Calculated properties

NiTa₇ (#139) was studied in r2SCAN, where its cell volume per atom equals 17.2 Å³ per atom.
CrMn₈ (#139) (in the unit cell of V₈Cr) was studied in r2SCAN (remark: doubtful), where its near-Fermi-level density of states (DOS, window half-width ≈ 0.2 eV) equals 0.944 states/eV per atom, its spin polarisation near the Fermi level equals -36.39 % and its maximum atom-resolved spin moment equals 3.359 μB.
Within HSE06, BiF₆Mo (#148) is found to have a total magnetic moment per atom of 0.38 μ_B/atom.
In experiments on MnRh (tetragonal CuAu (L1_0) type, P4/mmm), the ordered moment is 2.3 μB (for Mn, 77 K, neutron diffraction). Within PBEsol, MnRh (#221) (parallel spin configuration) is found to have a near-Fermi-level density of states (DOS, window half-width ≈ 0.4 eV) of 0.772 states/eV per atom, a spin polarisation near the Fermi level of 70.68 % and a maximum atom-resolved spin moment of 3.354 μB.
Within r2SCAN, AuBaMg (#189) is found to have a formation energy from the elements of -0.57 eV per atom.
Within PBEsol, Ag₃Ca₄Ge (#166) (uniaxial [11-20] strain of -0.8%) is found to have a near-Fermi-level density of states (DOS, window half-width ≈ 0.2 eV) of 0.424 states/eV per atom, an energy relative to the unstrained structure of 0.339 meV/atom and a σ_uniaxial (tensile > 0) of -0.547 GPa.
Cu3Au-type Pd₃Sn (-2% equibiaxial strain in (001)) was studied in LAK, where its energy relative to the unstrained structure equals 7.747 meV/atom and its average in-plane stress (σxx + σyy)/2 (tensile > 0) equals -3.737 GPa.
Within PBEsol, Al₅Ni₂Pt₂Ru (#99) is found to have a near-Fermi-level density of states (DOS, window half-width ≈ 0.2 eV) of 0.376 states/eV per atom.
Within PBEsol, Ag₂Al₂S₂SeTe (#1) (P1 chemical order, 50% hetero-pairs) (remark: doubtful: the gap is so narrow that the bands may be crossed or inverted) is found to have a computed band gap of 0.10 eV.
Within SevenNet-l3i5 (machine-learned potential), IrRu6 (R-3m) is found to have a bulk modulus B0 of 334 GPa.
AgPtRu₆ (#123) was studied in HSE06, where its near-Fermi-level density of states (DOS, window half-width ≈ 0.2 eV) equals 0.920 states/eV per atom.
Within HSE06, PtSe₃TeZr (#6) (remark: doubtful: it includes the strain energy of another functional's geometry) is found to have a formation energy from the elements of -0.89 eV per atom.